Computed values

With DFT (PBEsol), we obtain for hexagonal Ta2MoCrN4 in P-6m2, #187 a c33 of 803.2 GPa, a c44 of 216.9 GPa, a VRH Poisson's ratio of 0.241, a polycrystalline longitudinal sound velocity of 7.362 km/s, a transverse acoustic velocity vT in polycrystalline form of 4.300 km/s and a Debye characteristic temperature from elastic data of 664.6 K.
With DFT (PBEsol), we obtain for tetragonal W4Ir5Zn in P4/mmm, #123 a c33 of 466.8 GPa, a c44 of 210.2 GPa, a VRH Poisson's ratio of 0.271, a polycrystalline longitudinal sound velocity of 5.243 km/s, a transverse acoustic velocity vT in polycrystalline form of 2.941 km/s and a Debye characteristic temperature from elastic data of 399.8 K.
With DFT (PBEsol), we obtain for tetragonal NaAgIn2Te4 in I-42m, #121 a c33 of 45.57 GPa, a c44 of 9.21 GPa, a VRH Poisson's ratio of 0.381, a polycrystalline longitudinal sound velocity of 2.935 km/s, a transverse acoustic velocity vT in polycrystalline form of 1.285 km/s and a Debye characteristic temperature from elastic data of 132.0 K.
With DFT (PBEsol), we obtain for tetragonal YRu2GeSi in I4mm, #107 a c33 of 229.7 GPa, a c44 of 67.22 GPa, a VRH Poisson's ratio of 0.298, a polycrystalline longitudinal sound velocity of 5.701 km/s, a transverse acoustic velocity vT in polycrystalline form of 3.058 km/s and a Debye characteristic temperature from elastic data of 397.2 K.